First-principles data

HSE06+rVV10 on r2SCAN+rVV10 geometries gives single Ru atom on freestanding monolayer 1H-MoSe2 with one Mo and three adjacent Se atoms removed from the upper face (remark: not checked against measurements; assumes that the spin changes freely; leaving the opening costs more) a barrier to pass through the sheet from where it lands (from above) of 0.65 eV, a barrier to pass through the sheet from where it lands (from below) of 0.71 eV and a barrier to pass through the sheet from its deepest site of 0.94 eV. rev-vdW-DF2 on r2SCAN+rVV10 geometries predicts that single Na atom on free-standing ML 1H-MoSe2 with one empty Se column (remark: not checked against measurements) has a barrier to pass through the sheet from where it lands of 4.25 eV. r2SCAN+rVV10 predicts that single Cs atom on freestanding graphene containing a V6 pore (one missing hexagon) (remark: not checked against measurements; leaving the opening costs more) has a barrier to pass through the sheet from where it lands of 0.44 eV. rev-vdW-DF2 on r2SCAN+rVV10 geometries predicts that isolated Co atom on substrate-free 1T-PtSe2 single layer with a cross-layer Se vacancy pair on nearest-neighbour top and bottom sites (remark: not checked against measurements; leaving the opening costs more) has a barrier to pass through the sheet from where it lands of 0.80 eV. r2SCAN+rVV10 predicts that one Fe atom on free-standing monolayer 1H-WSe2 with a vacancy of one W and all its six Se neighbours (remark: not checked against measurements; the empty opening is metastable; the atom falls into the opening, which then holds it; leaving the opening costs more) has a barrier to pass through the sheet from where it lands of 0.00 eV. r2SCAN+rVV10 predicts that one V atom on free-standing pristine monolayer GaSe (remark: not checked against measurements; a trap on the path costs more to leave; the highest hop lies on one face, not in the crossing) has a barrier to pass through the sheet from where it lands of 0.04 eV. r2SCAN+rVV10 predicts that one Ir atom on free-standing monolayer 1H-MoS2 with two S vacancies, one in each face and as close as they can be, at 2% biaxial tension (remark: not checked against measurements; leaving the opening costs more) has a barrier to pass through the sheet from where it lands of 0.71 eV. r2SCAN+rVV10 gives one Sn atom on defect-free freestanding single-layer 1T-PtS2 (remark: not checked against measurements; a trap on the path costs more to leave) a barrier to pass through the sheet from where it lands of 2.58 eV.